When LiMgCoNiGe2 in Pmm2 is calculated with r2SCAN, the net magnetization is 0.0 μB per atom.

When Cu2YCa2Si2Se in R-3m is calculated with r2SCAN, the net magnetization is 0.0 μB per atom.

When HgAl2SiSb4 in I-42m is calculated with r2SCAN, the net magnetization is 0.0 μB per atom.

When BeWO4 in P-43m is calculated with r2SCAN+U, the net magnetization is 0.0 μB per atom.

When WRb2O2F4 in Ama2 is calculated with r2SCAN, the net magnetization is 0.0 μB per atom.

We ran r2SCAN on BaIr4Ge4 in I4/m and found that its net magnetization is 0.0 μB per atom.

We ran r2SCAN+U on copper monoxide in Pm-3m and found that its net magnetization is 0.0 μB per atom.

We ran r2SCAN on the strontium gold silicide Sr8Au3Si12 in Cmm2 and found that its net magnetization is 0.0 μB per atom.

When Ta2PaB3O12 in I41/amd is calculated with r2SCAN, the net magnetization is 0.0 μB per atom.

When bismuth sesquioxide in P-421c is calculated with PBEsol, the net magnetization is 0.0 μB per atom.

We ran r2SCAN on Ca2SnGeTe4 in Cm and found that its net magnetization is 0.0 μB per atom.

When barium perrhenate in P31m is calculated with r2SCAN, the net magnetization is 0.0 μB per atom.

We ran r2SCAN on the lead rhenium oxide PbRe4O12 in Im-3m and found that its net magnetization is 0.0 μB per atom.

When Rb4KBa intermetallic in P4/mmm is calculated with r2SCAN, the net magnetization is 0.0 μB per atom.

We ran r2SCAN+rVV10 on MgNbRuIn intermetallic in F-43m and found that its net magnetization is 0.0 μB per atom.

When Hg3Sn intermetallic in Pm-3m is calculated with r2SCAN+rVV10, the net magnetization is 0.0 μB per atom.